{"formula": "CuAu (101) on β-gallia-structured Ga2O3 (100)", "xc": "r²SCAN+rVV10 with HSE06 band edges", "barrier height Φ_Bn [eV]": 0.65}
{"formula": "Hf2Te (001) (C2/m) on Ba2NF (01-12) (R-3m)", "xc": "r²SCAN+rVV10 with HSE06 band edges", "remark": "this method failed a lab check: a barrier's change between two metals on one substrate", "barrier height Φ_Bn [eV]": 1.41, "barrier height Φ_Bp [eV]": 0.42}
{"formula": "interface of Zn0.625Cd0.375Te with Cd0.375Mg0.625Se0.5Te0.5 grown on Zn0.5625Mg0.4375Te(001)", "xc": "HSE06 with spin–orbit coupling", "barrier height for electrons going from Zn0.625Cd0.375Te to Cd0.375Mg0.625Se0.5Te0.5 [eV]": -0.119, "barrier height for holes going from Zn0.625Cd0.375Te to Cd0.375Mg0.625Se0.5Te0.5 [eV]": 0.691, "calculated bandgap of Zn0.625Cd0.375Te [eV]": 1.620, "calculated bandgap of Cd0.375Mg0.625Se0.5Te0.5 [eV]": 2.192}
{"formula": "Ti5Ge3/AlN (0001) Schottky junction", "xc": "r²SCAN with HSE06 band edges", "remark": "this method failed its lab check", "barrier height Φ_Bn [eV]": 2.09, "barrier height Φ_Bp [eV]": 3.52}
{"formula": "Au (100) (Fm-3m)/YNiBi (100) (F-43m) junction", "xc": "r²SCAN+rVV10", "shortest nearest-neighbour distance across the interface [Å]": 2.55, "interface dipole potential step ΔV [eV]": 1.55}
{"formula": "NiSi2/Si (001) Schottky junction, with Ca segregation", "xc": "DFT (r2SCAN)", "specific interface energy γ_i [J/m²]": 0.22}
{"formula": "NiSc/SiO2 gate stack", "xc": "DFT (r2SCAN)", "remark": "a learned potential made the glass", "effective work function [eV]": 3.351, "work function of the separated electrode [eV]": 2.987, "rigid work of separation [J/m²]": 2.294}
{"formula": "substitutional Al on Ge or Si sites at the Si/Si0.75Ge0.25(001) heterointerface", "case": "at a coverage of 0.83 × 10¹⁴ atoms cm⁻²", "xc": "DFT (r2SCAN)", "remark": "the alloy is an ordered stand-in", "dopant energy at the interface relative to that in bulk Si0.75Ge0.25 [eV]": 0.03, "dopant segregation energy (interface minus Si bulk) [eV]": -0.12}
{"formula": "ZrAl3 on GaN(0001)", "xc": "r²SCAN with HSE06 band edges", "remark": "this method failed its lab check", "barrier height Φ_Bn [eV]": 0.49, "barrier height Φ_Bp [eV]": 2.67}
{"formula": "interface of InP with Zn0.375Mg0.625Se grown on InP(110)", "xc": "HSE06 with spin–orbit coupling", "barrier height for holes going from InP to Zn0.375Mg0.625Se [eV]": 0.982, "calculated bandgap of InP [eV]": 1.384, "calculated bandgap of Zn0.375Mg0.625Se [eV]": 2.878}
{"formula": "TiN (100) (Fm-3m)/AlSb (110) (F-43m) junction", "xc": "r²SCAN+rVV10", "shortest nearest-neighbour distance across the interface [Å]": 1.98, "interface dipole potential step ΔV [eV]": -1.68}
{"formula": "C2/m Y2Si2O7(110) on Pnma InSbS3(001)", "xc": "r²SCAN+rVV10 with HSE06 band edges", "barrier height for holes going from Y2Si2O7 to InSbS3 [eV]": -1.64, "barrier height for electrons going from InSbS3 to Y2Si2O7 [eV]": 2.83}
{"formula": "Al0.4375Ga0.5625Sb/In0.75Al0.25As0.6875Sb0.3125 on GaSb(001)", "xc": "HSE06 with spin–orbit coupling", "barrier height for electrons going from Al0.4375Ga0.5625Sb to In0.75Al0.25As0.6875Sb0.3125 [eV]": -0.828, "barrier height for holes going from Al0.4375Ga0.5625Sb to In0.75Al0.25As0.6875Sb0.3125 [eV]": 0.243, "calculated bandgap of Al0.4375Ga0.5625Sb [eV]": 1.120, "calculated bandgap of In0.75Al0.25As0.6875Sb0.3125 [eV]": 0.534}
{"formula": "Cr3C2 (001) (Pnma)/Ti2AlC (0001) (P63/mmc) junction", "xc": "r²SCAN+rVV10", "ideal work of separation [J/m²]": 4.93, "shortest nearest-neighbour distance across the interface [Å]": 2.17, "work function difference (Cr3C2 minus Ti2AlC) [eV]": 0.02}
{"formula": "Rh2Si/4H-SiC (0001) Schottky junction", "xc": "r²SCAN with HSE06 band edges", "remark": "this method failed its lab check", "barrier height Φ_Bn [eV]": 1.24, "barrier height Φ_Bp [eV]": 1.89}
{"formula": "interface of LaSc0.75In0.25O3 with KTa0.25Nb0.75O3 grown on KTa0.25Nb0.75O3(001)", "xc": "a dielectric-dependent hybrid with spin–orbit coupling", "barrier height for holes going from LaSc0.75In0.25O3 to KTa0.25Nb0.75O3 [eV]": -0.014, "calculated bandgap of LaSc0.75In0.25O3 [eV]": 6.449, "calculated bandgap of KTa0.25Nb0.75O3 [eV]": 3.019}
{"formula": "InSe (0001) (R3m)/InP (111)B (F-43m) heterostructure", "xc": "r²SCAN+rVV10 with HSE06 band edges", "barrier height for holes going from InSe to InP [eV]": -0.90, "barrier height for electrons going from InP to InSe [eV]": -1.16}
{"formula": "BaZrO3 (110) (Pm-3m)/NiAl (110) (Pm-3m) junction", "xc": "r²SCAN+rVV10", "remark": "this method missed its lab check", "out-of-plane high-frequency dielectric constant of the film": 4.51}
{"formula": "V5Si3/Ga2AsSb (110) Schottky junction", "xc": "DFT (r2SCAN)", "specific interface energy γ_i [J/m²]": 1.40}
{"formula": "Te substituting for As at the Pt(001)/GaAs(001) interface", "case": "at a coverage of 0.78 × 10¹⁴ atoms cm⁻²", "xc": "DFT (r2SCAN)", "remark": "an idealized interface; this method failed its lab check on Si and Ge", "ΔΦ_Bn (doped − undoped) [eV]": 0.06}
{"formula": "ScSi/Si (111) Schottky junction, with Te segregation", "xc": "r²SCAN with HSE06 band edges", "remark": "this method failed its lab check", "barrier height Φ_Bn [eV]": 0.47, "barrier height Φ_Bp [eV]": 0.65}
{"formula": "P63/mmc Zr3Al3C5(0001) on P-4m2 Ga2AsP(100) [zincblende (110)]", "xc": "r²SCAN+rVV10 with HSE06 band edges", "remark": "this method failed a lab check: a barrier's change between two metals on one substrate", "barrier height Φ_Bn [eV]": 1.39, "barrier height Φ_Bp [eV]": 0.37}
{"formula": "PtGa2/CdSe (10-10) Schottky junction", "xc": "DFT (r2SCAN)", "specific interface energy γ_i [J/m²]": 0.59}
{"formula": "BaH2 (100) (Pnma)/PbZrO3 (100) (Pbam) heterostructure", "xc": "r²SCAN+rVV10 with HSE06 band edges", "barrier height for holes going from BaH2 to PbZrO3 [eV]": 0.51, "barrier height for electrons going from PbZrO3 to BaH2 [eV]": 0.86}